Simulation summary

ScAuGa$_2$ (space group P4/mmm, #123) by DFT-r2SCAN => reflectance (450 nm) 64 %, reflectance (550 nm) 59 %, reflectance (633 nm) 57 %, reflectance (650 nm) 57 %